Calculated properties

monoclinic Cr<sub>5</sub>Te<sub>8</sub> was studied in r2SCAN, where its V/N equals 25.8 Å³ per atom.

the cobalt silicide Co<sub>2</sub>Si<sub>3</sub> [P-4c2] was studied in PBEsol, where its heat of formation equals -0.43 eV atom⁻¹.

C<sub>2</sub>Cr<sub>2</sub>N<sub>3</sub>Ti<sub>3</sub> [I4mm] was studied in HSE06, where its largest atomic spin magnetic moment equals 2.713 μ_B.

Within LDA, Al<sub>3</sub>GaGe<sub>4</sub>Se<sub>4</sub> [C2/m] is found to have a harmonic mean of the directional hole effective masses of 0.167 m_0 and an energy relative to the Pm ordering of -0.602 meV atom⁻¹.